Calculated properties

[r²SCAN] V3OsBe8 (#156), (0001) surface plane: surface formation energy = 2.98 J/m2
[r²SCAN] ScZr2NbC2N2 (#166): shear modulus = 183 GPa, E-modulus = 441 GPa
[r²SCAN+U+rVV10] strontium peroxide (SrO2) (#139), (001) surface plane: surface formation energy = 0.47 J/m2
[HSE] CuGaGe2P4 (#7): calculated band-gap energy = 1.27 eV
[r²SCAN] Mg6Ti2N (#164): calculated band-gap energy = 0.00 eV
[HSE] TbCuS2 (#14) (remark: 4f levels left out): calculated band-gap energy = 2.17 eV
[r²SCAN] Ca7Ti8TcO24 (#6) (remark: the magnetic order is undecided): site magnetic moment (max.) = 3.27 μB, magnetisation μ_0M = 0.13 T, energy of the lowest non-ferromagnetic order relative to the ferromagnetic state = -1 meV per magnetic atom
[r²SCAN+rVV10] ZnAlSbTe (#24): calculated min. direct gap = 1.56 eV
[r²SCANh] Sr3Bi2Al2O3 (#173): magnetic moment = 0.00 Bohr magnetons per atom
[r²SCAN] ScNi4Ge2 (#136), (111) surface plane, spin-paired calculation: work function φ = 4.16 eV
[DD-r²SCANH with spin-orbit coupling] SnAs2O7 (#5): calculated band-gap energy = 6.20 eV
[HSE] BaPdO2 (Pnma): calculated min. direct gap = 3.43 eV
[HSE] Mg8Hg6AlRuTe16 (#8): calculated band-gap energy = 0.69 eV
[r²SCAN] Fe7Pd3 (#12): crystal density = 9.08 g cm⁻³, cohesive energy per atom = 4.54 eV/atom, Fermi-level density of states = 0.671 per eV per atom
[GGA-PBEsol] AgNbF6 (#132): magnetic moment = 0.00 Bohr magnetons per atom
[r²SCAN+rVV10] barium superoxide (Ba(O2)2) (#166): energy of the lowest non-ferromagnetic order relative to the ferromagnetic state = 6 meV per magnetic atom
[r²SCAN] Hf4Hg3PbN2 (#164), (0001) surface plane: work function φ = 4.30 eV
[r²SCAN] NiIr3Si4 (#11), isolated As impurity: enthalpy of solution of As = -0.09 eV, arsenic solution energy E_sol at saturation = 0.37 eV, misfit volume of As = 3.0 Å^3, solution enthalpy difference (at saturation minus from the element) = 0.46 eV
[r²SCAN+rVV10] La2HfTe4Se (#62): crystal density = 7.40 g cm⁻³, signed distance to the hull of all other phases (positive above) = 14 meV per atom, cohesive energy per atom = 5.12 eV/atom
[r²SCAN+rVV10] LiAcMo6Se6S2 (#1): shear modulus = 44 GPa, E-modulus = 111 GPa
[r²SCAN+rVV10] Cs6Ag3BiTa2Te12 (C2/c): bulk elastic modulus = 15 GPa
[r²SCAN+rVV10] 1T-VCl2 (P-3m1): formation energy from the elements = -1.77 eV/atom [measured: formation enthalpy -110 kcal/mol (CdI2 type, 298 K)]
[r²SCAN] Ni2PtAl3 (#65), (041) surface plane, spin-paired calculation: work function φ = 4.69 eV
[r²SCAN] Co2NbIn (#225): shear modulus = 92 GPa, E-modulus = 237 GPa
[r²SCAN] orthorhombic Y2TiO5 (#62), (010) surface plane: surface formation energy = 1.17 J/m2
[r²SCAN] Ta3Ru5 (Pbam): formation energy from the elements = -0.40 eV/atom
[r²SCAN] LaAl3Te6 (I422), (101) surface: surface formation energy = 0.31 J/m2
[r²SCAN] HgZn3Te4 (I-42m): shear modulus = 22 GPa, E-modulus = 57 GPa
[an optimally tuned hybrid (PBE-based)] KAg2SbS4 (I-42m): tuned short-range Hartree–Fock exchange fraction = 28.2 %, ⟨r²⟩ − ⟨r⟩² of the Wannier function used for tuning = 1.98 Å²
[r²SCAN] ordered Ba6Zn6Zr0.5Ti0.5S14 (#87), (100) surface plane: surface formation energy = 0.60 J/m2
[r²SCAN] Zn4Ti3Ge3O16 (#1), (2-10) surface plane: surface formation energy = 1.17 J/m2
[r²SCAN] Mg6TiO8 (#63): magnetic moment = 0.00 Bohr magnetons per atom